Computed values

| Compound | Space group | Method | Remark | Highest phonon wavenumber at q = 0 (without LO–TO splitting) [1/cm] |
|---|---|---|---|---|
| RhSi | P2₁/c, no. 14 | r²SCAN | without LO-TO splitting | 418 |